Computed values

According to GGA-PBE, VTaO4 (space group Cmmm) (-1.2% uniaxial strain along [001]) has a spin polarization ratio near the Fermi energy of 90.47 %, a maximum site-projected spin moment of 1.731 μ_B, a strain energy of 1.551 meV atom⁻¹ and a stress along the uniaxial loading direction (positive for tension) of -3.776 GPa.

At the GFN1-xTB (tight binding) level, SnSi6C7 (space group R3m) (-1% biaxial strain in the (0001) plane) shows an effective mass of electrons of 0.82 mₑ.